* CsAuSe in #63: HSEsol formation energy -0.82 eV/atom
* Cs2RbAsF6 in #225: hybrid DFT (HSE06) formation energy -2.54 eV/atom
* KMgP in #129: hybrid DFT (HSE06) formation energy -0.74 eV/atom
* LiZr5Sb3 in P63/mcm: DFT (r2SCAN) formation energy -0.66 eV/atom
* LiBa4SbSe3 in #194: DFT (r2SCAN) formation energy -1.97 eV/atom
* Gd4N3Br3 in C2/m: r2SCAN+rVV10 formation energy -1.86 eV/atom
* Re3PtB5 in #156: DFT (PBE) formation energy -0.22 eV/atom
* CrF3 in #204: r2SCAN+U formation energy -3.00 eV/atom [experiment: CrF3 (hexagonal, R-3c): formation enthalpy = -1159 kJ/mol (298 K)]
* Co2(AsO4)(OH) in #9: r2SCAN+U formation energy -1.33 eV/atom
* CeFeB4 in Cmmm: DFT (r2SCAN) formation energy -0.51 eV/atom
* UBC in #62: DFT (r2SCAN) formation energy -0.50 eV/atom
* LiCoNi2N in #123: DFT (r2SCAN) formation energy -0.11 eV/atom
* Fr7Ni2Cl11 in C2/m: r2SCAN+U formation energy -1.82 eV/atom
* ZrMnSi in #189: DFT (r2SCAN) formation energy -0.76 eV/atom
* PbTa2O6 in R3m: DFT (r2SCAN) formation energy -2.71 eV/atom
* Gd2Ru6BC in #225: DFT (r2SCAN) formation energy -0.22 eV/atom
* C3H2N2Cl12 in #1: r2SCAN+D4 formation energy -0.20 eV/atom
* KAlS2 in #119: DFT (PBE) formation energy -1.23 eV/atom
* Sr3Be2O5 in #14: DFT (r2SCAN) formation energy -2.98 eV/atom
* BeHfO3 in #62: hybrid DFT (HSE06) formation energy -3.06 eV/atom
* TaB in Fm-3m: r2SCAN+rVV10 formation energy -0.73 eV/atom
* Tl7Fe2O2Cl8 in I4/mmm: DFT (r2SCAN) formation energy -1.23 eV/atom
* TbInF6 in #225: DFT (r2SCAN) formation energy -3.60 eV/atom
* ZrCoB4 in #65: DFT (r2SCAN) formation energy -0.64 eV/atom